According to DD-RSH-CAM, Na at the W position in tungstenite (WS2) (P63/mmc) has a transition level above valence band (0/-1) of 0.23 eV, a transition level below conduction band (0/-1) of 1.39 eV, a transition level above valence band (-1/-2) of 1.00 eV and a transition level below conduction band (-1/-2) of 0.62 eV.

At the rev-vdW-DF2//r²SCAN+rVV10 level, the reaction O-[C2H6ClSi]* + Hf(NMe2)4 → O-Hf(NMe2)3* + [C2H6ClSi]NMe2 (Hf(NMe2)4 = tetrakis(dimethylamido)hafnium) at a full inhibitor layer of dichlorodimethylsilane (bound by SiMe2Cl2 + H* → SiC2H6Cl* + HCl; 2.8 per nm²), less one molecule per cell, on amorphous SiO2 with 4.1 OH per nm² (1.45 nm² cell) (remark: not checked against measurements; from a constrained structure, not a true saddle; one patch of a glass that a learned potential made; the slab has a lower form; the true top may be higher) shows a transition-state energy (relative to the separated reactants) of 0.20 eV and an activation barrier (from the adsorbed state) of 0.91 eV.

According to r²SCAN+rVV10, a surface Si atom (bonded to 3 N, and to O of the adsorbate; 0.2 Å below the adsorbate-free surface's top heavy atom) beside intact adsorbed acetic acid on bare β-Si3N4(0001) (coverage 0.67 per nm²) (remark: the surface is metastable, as it has a lower form; at best metastable, as a reacted form is lower) has a shortest bond length Si-N of 1.63 Å, a longest bond length Si-N of 1.83 Å and a bond length Si-O (to the adsorbate) of 1.65 Å.

According to r2SCAN meta-GGA, an O atom (bonded to 1 In and 3 Zn; 3.13 Å from the defect) at an O vacancy (charge 0; the missing O was bonded to 2 In and 2 Zn; nearest metals Zn at 1.6 Å, Zn at 1.8 Å, In at 1.9 Å, In at 2.8 Å and Zn at 2.9 Å) in amorphous indium zinc oxide with an atomic In:Zn ratio of 1:3 (remark: not checked against measurements; a learned potential made the glass; with the core hole its sign may differ) has an initial-state O 1s binding-energy shift (relative to its element's mean in the defect-free film) of -0.11 eV and an initial-state O 1s binding-energy shift (relative to the same atom without the defect) of 0.09 eV.

According to r²SCAN+rVV10, a free-standing (001) film of 8 cation layers cut from polar orthorhombic (Pca21) HfO2 (polar axis c, 1×2 cell, with 1 × (O²⁻ added on the positive face and O²⁻ taken off on the negative face) per 52 Å² cell) (remark: not checked against measurements) has a surface stress along the cell's 5.01 Å edge (positive if tensile) of 0.74 N/m, a surface stress perpendicular to the cell's 5.01 Å edge (positive if tensile) of 0.80 N/m and a magnitude of the shear surface stress along the cell's 5.01 Å edge of 0.19 N/m.

According to r²SCAN ΔSCF, an O atom (neighbours In at 2.05 Å (which has 5 O), In at 2.07 Å (5 O), In at 2.14 Å (4 O); 2.44 Å from the defect) at an O vacancy (charge 0; the missing O was bonded to 4 In; nearest metals In at 1.6 Å, In at 2.0 Å, In at 2.2 Å, In at 2.6 Å and Ga at 3.7 Å) in amorphous oxide with a metal composition of In:Ga:Zn = 4:1:1 (remark: not checked against measurements; a learned potential made the glass; it may ionize in a larger cell) has a core-level O 1s binding-energy shift (relative to its element's mean in the defect-free film) of -0.32 eV.

At the RPBE ΔSCF on r²SCAN+rVV10 geometries level, a C atom (bonded to H, O and 2 C) of intact adsorbed AlMe2(OiPr) on clean (100)-oriented TiN surface (adsorbed at an areal density of 0.86/nm²) (remark: not checked against measurements; the hole is probably overscreened in this small cell) shows a core-level C 1s binding-energy shift (relative to C bonded to H, O and 2 C in gaseous AlMe2(OiPr), after adding the adsorbate-free surface's work function) of -1.46 eV.

At the HSE06 on r²SCAN+rVV10 geometries level, an AbA-CaC-stacked bilayer of Janus H-MoSTe (S-Mo-Te, bottom to top) on WSe2 (stacking written from the bottom layer up, anion sites capitalized, lattice mismatch fully accommodated by strain) (remark: not checked against measurements) shows a theoretical band gap of 0.7 eV.

At the r²SCAN on r²SCAN+rVV10 geometries level, a Cl atom (bonded to Al and 2 Ru of the surface) of reacted MoOCl4 (split into Cl3MoO (on Al and Ru) and Cl (on Al and Ru)) on bare RuAl(110) (coverage 1.00 per nm²) (remark: other products may be lower) shows a Bader charge of Cl (ground state) of -0.62 e, a Bader charge of Cl (with the core hole, counting its charge) of -0.10 e and an adsorbate's gain of Bader electrons with the core hole (which overstates the charge transfer) of 0.57.

At the r²SCAN on r²SCAN+rVV10 geometries level, polar orthorhombic Pca2₁ HfO2 with Sr on an Hf site paired with a vacant O site at the 180° domain wall on (010) (unreversed tetragonal mode, in-register polar layers, q = 0, pair at nonpolar parent positions (0, 0, 0) and (0.25, -0.25, -0.25), O site (CN = 3), A_DW = 53 Å² per pair) (remark: not checked against measurements; the defect's form is only metastable; the defect changes its form as the wall passes) shows a size of its energy difference between the two domains of 0.396 eV.

At the r²SCAN with half a core hole level, an O atom (neighbours Ga at 1.90 Å (which has 5 O), Zn at 1.91 Å (5 O), In at 2.08 Å (5 O); 2.57 Å from the defect) at an O vacancy (charge +2; the missing O was bonded to 3 In and 1 Zn; nearest metals In at 2.4 Å, In at 2.5 Å, In at 2.6 Å, Zn at 2.8 Å and In at 3.5 Å) in amorphous In-Ga-Zn oxide (In:Ga:Zn = 3:1:2) (remark: such values missed their lab check; a learned potential made the glass) shows a shift of the onset of the O K-edge absorption (relative to the same atom without the defect) of -0.64 eV and a shift of the centroid of the O K-edge absorption (relative to the same atom without the defect) of -0.30 eV.

According to r²SCAN+rVV10, a 2-atom Bi cluster on Ru(0001), with a quarter layer of O in hcp hollows (2×2) (unreacted with the surface) (remark: this method missed its lab check; the slab's magnetism may be an artefact) has an energy of the heaped or upright form less the flat-lying form of 3.07 eV.

At the RPBE on rescaled rev-vdW-DF2 geometries level, outdiffusion of hydrogen at the NiSi2(111) surface with Si termination (2.0 H/nm², most stable site at 2.58–5.16 Å depth → most stable site at depth ≤ 2.58 Å) (remark: not checked against measurements) shows an overall barrier (without zero-point energy) of 0.24 eV.

According to LAK on r²SCAN geometries, an O atom (neighbours Ga at 1.87 Å (which has 4 O), In at 2.06 Å (5 O), In at 2.18 Å (4 O); 2.77 Å from the defect) at an O vacancy (charge +1; the missing O was bonded to 3 In and 1 Zn; nearest metals In at 2.0 Å, Zn at 2.0 Å, In at 2.4 Å, In at 2.8 Å and Zn at 3.7 Å) in amorphous In-Ga-Zn oxide (In:Ga:Zn = 1:1:2) (remark: not checked against measurements; a learned potential made the glass; this form is never the stable one in HSE06) has an isotropic ¹⁷O hyperfine coupling of -106 MHz, a principal ¹⁷O hyperfine value (smallest in size) of -95.0 MHz, a principal ¹⁷O hyperfine value (middle in size) of -95.0 MHz and a principal ¹⁷O hyperfine value (largest in size) of -129 MHz.

According to harmonic transition-state theory on optB88-vdW//rev-vdW-DF2, Nb(CH3)2Cl(ads) → Nb(CH3)2(ads) + Cl(ads) on Si-terminated NbSi2(10-12) (remark: the same calculation in rev-vdW-DF2 missed its lab check on barriers; the surface itself rearranges) has a log10 of the forward rate constant in s⁻¹ (200 °C) of 6.4, a log10 of the forward rate constant in s⁻¹ (300 °C) of 7.7 and a log10 of the forward rate constant in s⁻¹ (400 °C) of 8.6.

At the r²SCAN+rVV10 level, a single Cu adatom on 3% biaxially tensile-strained Mo(110) (remark: this method missed its lab check on metal adatoms) shows an adsorption energy from the free atom (negative if bound) of -3.769 eV.

At the r²SCAN+rVV10 level, the reaction N(surface) + 3 HF(g) → 3 F(surface) + NH3(g) on AlN(10-10), with one F on each top Al and one H on each top N, after replacing 2.2 N per nm² by 3 F each (0.93 nm² cell) (remark: not checked against measurements; a rebuilt layer, which a real surface needn't reach) shows a mean reaction energy (from zero up to this coverage) of -2.64 eV and a mean reaction energy (from 1.1 per nm² up to this coverage) of -2.96 eV.

At the PBE0-D3(BJ)/SMD//B3LYP-D4 level, the aqueous cleavage of the Si-N bond of Si(NH2)2F-NHSiH3 (a cluster model of silicon nitride) by water (6 further explicit waters, in pure water, associative path) (remark: this method missed its lab check) shows a Gibbs energy of the reactant complex relative to the separated reactants (25 °C) of 8.7 kJ/mol, a Gibbs energy of the first transition state relative to the separated reactants (Si-O forms, 25 °C) of 40.1 kJ/mol, a Gibbs energy of the first intermediate relative to the separated reactants (adduct, 25 °C) of 29.1 kJ/mol, a Gibbs energy of the second intermediate relative to the separated reactants (adduct, 25 °C) of 46.0 kJ/mol, a Gibbs energy of the third intermediate relative to the separated reactants (adduct, 25 °C) of -31.5 kJ/mol and a Gibbs energy of the fourth transition state relative to the separated reactants (H transfer, 25 °C) of 18.1 kJ/mol.

At the r2SCAN meta-GGA level, an O atom (bonded to 2 In and 1 Zn; 2.97 Å from the defect) at interstitial H (charge -1; as H on metal; nearest metals Zn at 1.6 Å, In at 1.9 Å, Zn at 2.6 Å, Ga at 3.0 Å and In at 3.3 Å) in InGaZnO4 in the amorphous phase (remark: not checked against measurements; a learned potential made the glass; usually not the lowest form at this charge; without the cell's charged background, about 0.2 eV higher per unit of positive charge; with the core hole its sign may differ) shows an initial-state O 1s binding-energy shift (relative to its element's mean in the defect-free film) of -0.73 eV and an initial-state O 1s binding-energy shift (relative to the same atom without the defect) of -0.10 eV.

At the transition-state theory on optB88-vdW//r²SCAN+rVV10 level, bis(ethylcyclopentadienyl)ruthenium adsorbed on a full inhibitor layer of 3-hexyne (bound by hexyne + H* → C6H11*; 3.0 per nm²) on hydroxylated monoclinic ZrO2(-111) with 4.5 bridging OH nm⁻² (1.33 nm² surface unit cell, gas-phase pressure of 10 Pa) (remark: not checked against measurements; with estimated vibrations) shows a log10 of the equilibrium fractional coverage by the intact molecule, ignoring reactions (250 °C) of -6.4.

At the HSE06 on r²SCAN geometries level, a Ga atom (bonded to 5 O; 3.93 Å from the defect) at interstitial H (charge +1; as a hydroxyl; nearest metals Ga at 2.4 Å, In at 2.6 Å, Ga at 2.9 Å, In at 3.0 Å and In at 3.2 Å) in amorphous indium gallium oxide with an atomic In:Ga ratio of 1:1 (remark: such values missed their lab check; a learned potential made the glass) shows a quadrupole coupling C_Q of ⁷¹Ga of -14.4 MHz.

According to optB88-vdW//rev-vdW-DF2, SiHCl3_ad → SiHCl2_ad + Cl_ad on RhSi(011) (MnP-type, Si-terminated, axes b < a < c) (remark: not checked against measurements) has a reaction energy (each species adsorbed separately) of -1.37 eV.

At the rev-vdW-DF2 level, adsorbed MoO(OH) on Si-terminated tetragonal MoSi2(112) (remark: this method missed its lab check; some starts fell apart, so it may be short-lived) shows a formation energy (against Mo(s), H2O(g) and H2(g)) of -1.67 eV.

At the r²SCAN+rVV10//rev-vdW-DF2 level, the reaction CCHCHCCHCHCH2CO* + O* → CCHCHCCHCHCHCO* + OH* on Rh(211) (remark: not checked against measurements; the slab's lower magnetic state isn't used) shows a reaction energy (each species adsorbed separately) of -0.33 eV.